Task: estimate the r²SCAN with independent particles and HSE06's gap, at long wavelengths result for hexagonal perovskite Ba5Nb4O15 (with r2SCAN cell and atomic positions).
Answer: RI 2.13 and Δn 0.0984

Task: estimate the DFT (PBE) result for Pr1 Pt1 [Pnma].
Answer: volume 25 Å³/atom

Q: What does r2SCAN meta-GGA give for corundum (alumina)?
A: The a-axis lattice constant is 4.755 Å and the cell parameter along the c axis is 12.987 Å.
In the lab, Al2O3 (R-3c) shows a = 4.758, c = 12.991 Å (sapphire, 298 K).

Q: What does r²SCAN+D4 give for B1 strontium telluride?
A: The volume is 37 Å³/atom.